Simulation summary

* Zr6Co4Si3Ge3 (Amm2): r2SCAN+rVV10 (remark: doubtful: it includes the strain energy of another functional's geometry) formation energy -0.80 eV/atom
* trigonal Ca3Au2Zn2Sb4 (P-3m1): SG4 formation energy -0.60 eV/atom
* trigonal Hf3S2Se2Te2 (P3m1): HSE06+D3(BJ) (remark: doubtful: it includes the strain energy of another functional's geometry) formation energy -1.43 eV/atom
* tetragonal CdTaNi2 (P4/mmm): r2SCAN+rVV10 formation energy -0.12 eV/atom
* cubic Na3SbSe4: GGA-PBEsol formation energy -0.70 eV/atom
* orthorhombic Pb2GeTe3 (Immm): PET-MAD-S 1.6 (machine-learned potential) formation energy -0.32 eV/atom
* hexagonal FeAl6Ge2 (P-62m): HSE06 formation energy 0.02 eV/atom
* cubic ScPb2TaO6: MACE-MPA-0 (machine-learned potential) formation energy -2.51 eV/atom
* ZnV2O4 (R3m), spins ferromagnetic: GGA-PBEsol formation energy -2.04 eV/atom
* Hg6Zn4Se2TeS7 (Pm): GGA-PBEsol formation energy -0.35 eV/atom
* trigonal Pt2Ni (P-3m1): r2SCAN+rVV10 formation energy -0.11 eV/atom
* trigonal YZrSbO6 (P312): WC (remark: doubtful: it includes the strain energy of another functional's geometry) formation energy -2.68 eV/atom
* rhombohedral COSe (R3m): HSE06+D3(BJ) formation energy -0.28 eV/atom
* tetragonal Zr2Ge (P4/nmm): TM formation energy -0.77 eV/atom
* tetragonal La4Sc2O (I4/mmm): HSE06 formation energy -0.55 eV/atom
* tetragonal Pd7Al (I4/mmm): SevenNet-l3i5 (machine-learned potential) formation energy -0.34 eV/atom
* CoPtSi (P63/mmc): r²SCAN formation energy -0.32 eV/atom
* monoclinic Sn3Si3C4Ge2 (Cm): GGA-PBEsol formation energy 0.52 eV/atom
* hexagonal Bi2GeN (P63/mmc): SCAN (remark: doubtful: it includes the strain energy of another functional's geometry) formation energy 0.79 eV/atom
* rhombohedral ordered CdSe0.6Te0.4 (R-3m): MACE-MPA-0 (machine-learned potential) formation energy -0.40 eV/atom
* tetragonal NbMoO5 (P4/nmm): SCAN (remark: doubtful: it includes the strain energy of another functional's geometry) formation energy -2.40 eV/atom
* orthorhombic KU2Te6 (Immm): MACE-MPA-0 (machine-learned potential) formation energy -0.71 eV/atom
* Cs2Pt4SeS5 (Cm): r²SCAN formation energy -0.83 eV/atom
* trigonal ordered Hf0.5Zr0.5C (P3m1): WC (remark: doubtful: it includes the strain energy of another functional's geometry) formation energy -0.94 eV/atom
* 2H-SiC (P63mc), started as wurtzite: r2SCAN-L formation energy -0.30 eV/atom [experimental value: SiC (cubic, beta, F-43m): formation enthalpy = -65.3 kJ/mol (298.15 K)]
* tetragonal Cu2InBS4 (I-4): SevenNet-0 (machine-learned potential) formation energy -0.41 eV/atom
* rhombohedral Lu2SbBi (R-3m): HSE06 formation energy -1.09 eV/atom
* Au7Co (Fm-3m): HSE06 (remark: not the ground state) formation energy -0.02 eV/atom
* CsHBr2 (I4/mcm): SG4 formation energy -1.12 eV/atom
* trigonal Hf2Sn3Se10 (P-3m1): rev-vdW-DF2 formation energy -0.74 eV/atom
* orthorhombic Pt5Cu (Amm2): HSE06 (remark: doubtful: it includes the strain energy of another functional's geometry) formation energy -0.04 eV/atom
* TaAu (P4/mmm): r2SCAN+rVV10 formation energy -0.05 eV/atom